Simulation summary

| compound | symmetry | method | atomic volume [Å³ per atom] |
|---|---|---|---|
| Cd3HgS2Se2 | R3m | HSE06 hybrid DFT | 27.3 |
| LaLuO3 | Pmn2_1 | r2SCAN meta-GGA | 13.9 |
| Mg3Pd2AuGa3 | P-62m | PET-OMat-S (machine-learned potential) | 17.3 |
| NbRh2Pd | P4/mmm | HSE06 hybrid DFT | 14.5 |